Simulation summary

r²SCAN gives NaLaZn2O4 (P21/c) a net spin moment of 0.0 μB per atom.
GGA-PBEsol gives Mo6B5 (Amm2) a net spin moment of 0.0 μB per atom.
r²SCAN gives IrAlSi (Cmce) a net spin moment of 0.0 μB per atom.
r²SCAN gives MoPd3Pt3 (P6_3/m, No. 176) a net spin moment of 0.0 μB per atom.
r²SCAN predicts that YAu2Al2 (P4/nmm) has a net spin moment of 0.0 μB per atom.
r2SCAN+rVV10 predicts that B3Cu2I2N3 (P321, No. 150) has a net spin moment of 0.0 μB per atom.
r2SCAN+rVV10 predicts that tolovkite (IrSbS) (P213) has a net spin moment of 0.0 μB per atom.
r2SCAN+rVV10 predicts that Bi3I6Te2Tl (R-3m, No. 166) has a net spin moment of 0.0 μB per atom.
r2SCAN+rVV10 predicts that Sm3Bi7 (Immm) (remark: 4f moments left out) has a net spin moment of 0.0 μB per atom.
HSE predicts that Li2CaNb4O8 (P-62m) has a net spin moment of 0.0 μB per atom.
r2SCAN+rVV10 gives Nb3Ag (P4/mmm) a net spin moment of 0.0 μB per atom.
r2SCAN+U predicts that Gd3CuO6 (P-1) has a net spin moment of 0.0 μB per atom.
r²SCAN predicts that La7Mg2N8 (P6_3/mmc, No. 194) has a net spin moment of 0.0 μB per atom.
r²SCAN gives Ag2BeSnTe4 (I-4, No. 82) a net spin moment of 0.0 μB per atom.
r²SCAN gives I2Pt2Se (I4_1/amd, No. 141) a net spin moment of 0.0 μB per atom.
r²SCAN gives CaPdSi3 (I4mm, No. 107) a net spin moment of 0.0 μB per atom.
HSE gives Al4Si3O12 (I-43d) a net spin moment of 0.0 μB per atom.
r²SCAN gives La6O26Sr21 (Fm-3m, No. 225) a net spin moment of 0.0 μB per atom.
HSE gives Cs2Zn2(SO4)3 (P213) a net spin moment of 0.0 μB per atom.
r²SCAN predicts that Rb2SrBeI4Br2 (Cmc21) has a net spin moment of 0.0 μB per atom.
HSE06+D3 predicts that AsNaO5Ti (P2_1/c, No. 14) has a net spin moment of 0.0 μB per atom.
r²SCAN gives NaO8Rb2TlZn6 (P2_1, No. 4) a net spin moment of 0.0 μB per atom.
r2SCAN+rVV10 gives As3Bi6Sb4Y (R3, No. 146) a net spin moment of 0.0 μB per atom.
HSEsol predicts that O5Si2Tl2 (Pbcn, No. 60) has a net spin moment of 0.0 μB per atom.